Computed values

At the DD-r²SCANH level, a Zn substitutional on Ni in hexagonal NiBaO3 [P63mc] (1 out of 6) shows a theoretical widest gap near the Fermi level of 1.926 eV, a theoretical gap between filled and empty levels of 1.359 eV, a net spin moment of the cell of 2 μB and a largest spin moment on one atom of 0.318 μB.
At the mBEEF level, the (010) surface of Mg2Au3Ag3 [Immm] (9.6 Å film) (remark: doubtful: it includes the strain energy of another functional's geometry) shows a surface energy of 0.68 J/m².
At the DFT (PBEsol) level, tetragonal CoFeBaP2 [I-4m2] shows a density of states within about 0.4 eV of the Fermi level of 0.548 states/eV per atom.
According to HSE06 hybrid DFT, a nanosheet of monoclinic SnPbS2 [P21/c] (1L) has an electron affinity of 2.56 eV.
According to r2SCAN meta-GGA, the (001) surface of LuPO4 [I41/a] (11.0 Å film) has a surface energy of 0.89 J/m².
According to rev-vdW-DF2, a (110) slab of Nowotny–Juza ZnLiAs (12.5 Å thick film) has an ionization energy of 4.15 eV.
At the r2SCAN meta-GGA level, Ag substituting for Mg in MgCd2HgS4 [Pm] (1 in 4) shows a lattice constant a of 6.746 Å, a lattice constant b of 4.156 Å, a lattice constant c of 7.096 Å, a mean distance from the doped site to its 4 nearest neighbours of 2.520 Å and a change in volume per atom of 0.111 %.
At the AM05 level, the (110) surface of Pd4AgO8 [C2/m] (15.6 Å film) (remark: doubtful: it includes the strain energy of another functional's geometry) shows a surface energy of 0.93 J/m².
According to r2SCAN meta-GGA, an Ag substitutional on Mg (site 2 of 5) in hexagonal Mg15Sb [P-6m2] (1 out of 45) has a density of states within about 0.4 eV of the Fermi level of 0.360 states/eV per atom.
At the AM05 level, a neutral native Sc interstitial in monoclinic Ga2Sc2GeO8 [C2/m] (supercell of 26 atoms) shows a net spin moment of the cell of 0.978 μB and a largest spin moment on one atom of 0.252 μB.
According to PET-OMat-S (machine-learned potential), orthorhombic Al5Co4Ru [Cmmm] has a volume of 12.0 Å³ per atom.
At the r2SCAN meta-GGA level, a Mn substitutional on Co in orthorhombic CoRb2Se2 [Ibam] (1 out of 6) (remark: not the ground state) shows a net spin moment of the cell of 20 μB and a largest spin moment on one atom of 4.405 μB.
According to r²SCAN+rVV10, tetragonal CoGa7N8 [P4/mmm] (distant dopant pair) (remark: doubtful: the run may have ended in a false, metastable or unconverged electronic or spin state) has a net spin moment of the cell of 4.003 μB, a largest spin moment on one atom of 1.936 μB and an interaction energy of the pair (negative for attraction) of 1.098 eV.
At the DFT (PBEsol) level, a neutral N vacancy defect in trigonal Y4CNS2 [P-3m1] (supercell of 32 atoms) shows a density of states within about 0.4 eV of the Fermi level of 0.295 states/eV per atom.
At the r2SCAN meta-GGA level, a (010) slab of orthorhombic PtRhW [Imm2] (9.7 Å thick film) shows a work function of 4.86 eV.
At the PET-OMat-S (machine-learned potential) level, monoclinic ordered Mg0.5Zn0.25Cd0.25S [Cm] shows an elastic Debye temperature of 303.0 K.